1. AlLiO4Ti (Imma, no. 74): r2SCAN with the gap of HSE06, with independent particles largest principal static electronic refractive index n(0) 2.03, Wemple–DiDomenico oscillator energy 8.2 eV
2. zinc blende BeTe: r2SCAN with the gap of HSE06, with independent particles largest principal static electronic refractive index n(0) 2.59, Wemple–DiDomenico oscillator energy 6.3 eV
3. BaBiLuO6Sr (Pc, no. 7): r2SCAN with the gap of HSE06, with independent particles largest principal static electronic refractive index n(0) 2.05, Wemple–DiDomenico oscillator energy 7.8 eV
4. O10Sn3Ti2 (Cmm2, no. 35): r2SCAN with the gap of HSE06, with independent particles largest principal static electronic refractive index n(0) 2.20, Wemple–DiDomenico oscillator energy 8.0 eV
5. Ag2GeO6Te (R3, no. 146): r2SCAN with the gap of HSE06, with independent particles largest principal static electronic refractive index n(0) 2.02, Wemple–DiDomenico oscillator energy 7.5 eV
6. La3NbO7 (Cmcm, no. 63): r2SCAN with the gap of HSE06, with independent particles largest principal static electronic refractive index n(0) 2.10, Wemple–DiDomenico oscillator energy 8.7 eV
7. O6Sr2TaY (I4/m, no. 87): r2SCAN with the gap of HSE06, with independent particles largest principal static electronic refractive index n(0) 1.97, Wemple–DiDomenico oscillator energy 9.7 eV
8. AgGaHg2S4 (I-42m, no. 121): r2SCAN with the gap of HSE06, with independent particles largest principal static electronic refractive index n(0) 2.65, Wemple–DiDomenico oscillator energy 3.9 eV
9. Ba4HfO12Ti3 (I4mm, no. 107): r2SCAN with the gap of HSE06, with independent particles largest principal static electronic refractive index n(0) 2.19, Wemple–DiDomenico oscillator energy 7.8 eV
10. double perovskite Ba2CaO6Te, gap: own: r2SCAN, with independent particles largest principal static electronic refractive index n(0) 1.95, Wemple–DiDomenico oscillator energy 9.6 eV
11. weberite-type La3O7Ta (Cmcm, no. 63): r2SCAN with the gap of HSE06, with independent particles largest principal static electronic refractive index n(0) 2.05, Wemple–DiDomenico oscillator energy 9.4 eV
12. O5Sc2Sr2 (Cmce, no. 64): r2SCAN with the gap of HSE06, with independent particles largest principal static electronic refractive index n(0) 2.03, Wemple–DiDomenico oscillator energy 9.4 eV
13. InO6Y3 (R-3, no. 148): r2SCAN with the gap of HSE06, with independent particles largest principal static electronic refractive index n(0) 1.90, Wemple–DiDomenico oscillator energy 10.3 eV
14. Sb3Se6Y (P2_1/m, no. 11): r2SCAN+rVV10 with the gap of HSE06, with independent particles largest principal static electronic refractive index n(0) 4.13, Wemple–DiDomenico oscillator energy 2.7 eV
15. B2C8N8Zn (P-3m1, no. 164): r2SCAN+rVV10 with the gap of HSE06, with independent particles largest principal static electronic refractive index n(0) 1.63, Wemple–DiDomenico oscillator energy 11.2 eV
16. O23Pb8Ti8 (Pm, no. 6): r2SCAN with the gap of HSE06, with independent particles largest principal static electronic refractive index n(0) 2.68, Wemple–DiDomenico oscillator energy 3.4 eV